Calculations on the dissociation of SiH₃N(C(CH₃)(NCH₃))(CH₃)* into SiH₂N(C(CH₃)(NCH₃))(CH₃)* and H* on Ru(101̄1) with rev-vdW-DF2 (remark: this method missed its lab check; it probably has a faster way to split; no saddle, as the path falls straight to the products; a reactant or product has no intact minimum) yield a peak energy of the proposed reaction pathway with respect to the gaseous reactant of -3.96 eV.